| crystal | symmetry | theory | R(450 nm) [%] | R(550 nm) [%] | R(633 nm) [%] | R(650 nm) [%] |
|---|---|---|---|---|---|---|
| La$_2$CuZn$_4$Ga$_3$ | P$\bar{4}$m2 | r2SCAN meta-GGA | 52 | 54 | 53 | 53 |
| FeNiP | P4/nmm | r2SCAN meta-GGA | 49 | 52 | 55 | 55 |
| bismuth dioxide (BiO$_2$) | P4$_2$/mnm | r2SCAN meta-GGA | 21 | 14 | 7 | 6 |
| CaY$_2$ScS$_4$ | P2/m | r2SCAN meta-GGA | 4 | 58 | 73 | 75 |
| MnNi5 | Cmmm | r2SCAN meta-GGA | 60 | 62 | 64 | 64 |
| Pt$_9$CuIn$_2$ | P4/mmm | r2SCAN meta-GGA | 59 | 66 | 67 | 67 |
| La$_4$Ru$_2$Zn$_3$ | C2/m | r2SCAN meta-GGA | 53 | 51 | 54 | 54 |
| Hf$_2$Nb$_2$Rh | I4/mmm | r2SCAN meta-GGA | 57 | 56 | 56 | 57 |
| HfZrCS | P-3m1 | r2SCAN meta-GGA | 40 | 45 | 50 | 53 |
| BiScSe | P4/nmm | r2SCAN+rVV10 | 35 | 44 | 50 | 53 |
| Ca2ZrPt4Ga3 | P-4m2 | r2SCAN meta-GGA | 51 | 54 | 56 | 57 |
| ScWMn$_4$ | F$\bar{4}$3m | r2SCAN meta-GGA | 53 | 55 | 56 | 55 |
| CsCl-type ScPt | - | r2SCAN meta-GGA | 12 | 56 | 64 | 64 |
| CsTl$_4$Sb$_2$ | Cmmm | r2SCAN+rVV10 | 48 | 53 | 56 | 56 |
| AgSn3Te4 | I4/mmm | r2SCAN+rVV10 | 64 | 66 | 65 | 64 |
| Mg$_2$TiAl$_5$ | I4/mmm | r2SCAN meta-GGA | 64 | 62 | 64 | 64 |
| LaYPd$_6$ | P4/mmm | r2SCAN meta-GGA | 53 | 49 | 47 | 47 |
| Ca$_2$Pt$_4$ZnGe$_3$ | P$\bar{4}$m2 | r2SCAN meta-GGA | 48 | 55 | 64 | 65 |
| Sr$_2$Bi$_4$Sb | Fmmm | r2SCAN+rVV10 | 60 | 76 | 81 | 81 |
| YNi2In3 | P6/mmm | r2SCAN meta-GGA | 50 | 50 | 47 | 47 |
| HfNi4Al3 | P4/mmm | r2SCAN meta-GGA | 46 | 44 | 43 | 43 |
| TiSe2 | P63mc | r2SCAN+rVV10 | 29 | 31 | 48 | 50 |
| Ca$_5$Pt$_2$Ge | I4/mcm | r2SCAN meta-GGA | 48 | 47 | 52 | 52 |
| CaAgAuSi$_2$ | I$\bar{4}$m2 | r2SCAN meta-GGA | 43 | 38 | 39 | 42 |